Simulation summary

formula & symmetry & case & theory & remark & result \\
\hline
C4SeS5 & Pc & at 2 GPa & HSE06+D3 & doubtful & m$_h$* (harmonic average over directions) 2.011 mₑ \\
ScSeS & P$\bar{1}$, No. 2 & - & DFT (r2SCAN) & - & m$_h$* (harmonic average over directions) 0.330 mₑ; Voigt–Reuss–Hill shear modulus 32.71 GPa; Hill Young's modulus E$_H$ 81.74 GPa; Poisson's ratio (Voigt–Reuss–Hill average) 0.249; polycrystalline longitudinal sound velocity 4.926 km/s \\
AgScOSe & P4/nmm, No. 129 & - & DFT (r2SCAN) & - & m$_h$* (harmonic average over directions) 0.588 mₑ; second-order elastic constant C$_{11}$ 56.24 GPa; second-order elastic constant C$_{12}$ 200.3 GPa; second-order elastic constant C$_{13}$ 50.99 GPa; second-order elastic constant C$_{33}$ 140.7 GPa \\
SrPb2As2 & P-3m1 & - & DFT (r2SCAN) & - & m$_h$* (harmonic average over directions) 0.273 mₑ; Voigt–Reuss–Hill shear modulus 6.34 GPa; Hill Young's modulus E$_H$ 18.06 GPa; second-order elastic constant C$_{11}$ 56.06 GPa; second-order elastic constant C$_{12}$ 52.73 GPa \\
ordered CuI$_{0.75}$Cl$_{0.25}$ & P$\bar{4}$3m, No. 215 & - & DFT (r2SCAN) & - & m$_h$* (harmonic average over directions) 0.572 mₑ \\
ordered SnSe$_{0.5}$Te$_{0.5}$ & - & ultrathin sheet, +1% biaxial strain in its plane & DFT (r2SCAN) & - & m$_h$* (harmonic average over directions) 0.277 mₑ; energy relative to the unstrained structure 1.325 meV/atom; avg. in-plane σ$_{2D}$ (tension > 0) 0.420 N/m \\
Na$_2$GeN$_2$ & C2/m, No. 12 & - & sX-LDA & doubtful & m$_h$* (harmonic average over directions) 1.689 mₑ \\
YNaSSe & R3m, No. 160 & - & mBJ & - & m$_h$* (harmonic average over directions) 0.733 mₑ; median photon energy hν for optical transitions 6.468 eV \\